First-principles data

With DFT (PBEsol), we obtain for the (010) Ga$_8$HfNa surface (C2/m) (9.0 Å slab) an E$_{surf}$ of 0.68 J m-2. Calculations on a neutral vacancy on the N sublattice in Li$_4$NF (I4$_1$/a) (24-atom cell, chemical potentials of the pure elements) with DFT (PBEsol) yield a defect formation enthalpy ΔH$_f$ of 3.78 eV. Calculations on Ta$_3$Ge$_5$Si (C2) with DFT (PBE) yield an electronic DOS in a window of about ±0.2 eV centered on the Fermi energy of 0.387 states/eV per atom. Calculations on CuAl$_2$ (P$\bar{3}$m1) with DFT (r2SCAN) (remark: doubtful) yield an avg. Fermi velocity v$_F$ of 9.603 10⁵ m/s. Calculations on the (001) orthorhombic PtSi surface (5.9 Å slab) with PET-OMat-S (machine-learned potential) yield an E$_{surf}$ of 1.24 J m-2. With DFT (PBEsol), we obtain for As substituting for O (site 1 of 2) in GeHfO4 (P63mc) (1 in 24) a net μ$_{spin}$ per cell of 1 μB and a maximum local spin moment of 0.325 μB. With hybrid DFT (HSE06), we obtain for AlIn$_2$As$_3$ (Cm) a calculated largest energy gap near the Fermi level of 0.977 eV and a calculated energy gap between occupied and unoccupied states of 0.977 eV. Calculations on NiPt$_3$S$_4$ (Pmmm) with SevenNet-0 (machine-learned potential) yield a volume per atom of 18.4 Å^3/atom. Calculations on a 2D slab of Sn$_4$Ta$_2$S$_{10}$TeSe with DFT (PBE) (remark: doubtful) yield a work function of 5.49 eV. Calculations on the (100) CrCTe surface (Pmn2$_1$) (8.5 Å slab) with AM05 yield an electronic DOS in a window of about ±0.2 eV centered on the Fermi energy of 0.394 states/eV per atom, a spin polarization near the Fermi level of 72.21 % and a maximum local spin moment of 2.216 μB. Calculations on a thin (11$\bar{2}$0)-oriented layer of ordered Sc$_{0.5}$In$_{0.5}$N (t ≈ 7 Å, outermost Sc atoms replaced with Y) with PW91 yield an EA of 2.98 eV. Calculations on neutral S on the Mo site in MoNbS$_4$ (P$\bar{3}$m1) (supercell of 36 atoms) with PBE+D3(BJ) yield a mean outward relaxation of the nearest neighbours around the defect of 0.088 Å and a maximum host-atom displacement Δr$_{max}$ of 0.164 Å. With DFT (PBEsol), we obtain for a Zr-for-Sc substitution in Al$_2$InSc$_2$N$_5$ (R$\bar{3}$m) (x_Zr = 25%) (remark: doubtful) a net μ$_{spin}$ per cell of 0.225 μB and a maximum local spin moment of 0.068 μB. With WC, we obtain for the (100) surface of Sr2TiSnO6 (I4/m) (11.2 Å film) (remark: doubtful: it includes the strain energy of another functional's geometry) an E$_{surf}$ of 1.20 J m-2. Calculations on the (110) bcc Fe surface (Im$\bar{3}$m) (12.0 Å slab) with DFT (PBE) yield an electronic DOS in a window of about ±0.2 eV centered on the Fermi energy of 1.087 states/eV per atom, a spin polarization near the Fermi level of 19.07 % and a maximum local spin moment of 2.545 μB. With PET-OMat-S (machine-learned potential), we obtain for WCd$_2$ZnN$_4$ (Pc) an enthalpy of formation of -0.11 eV/atom.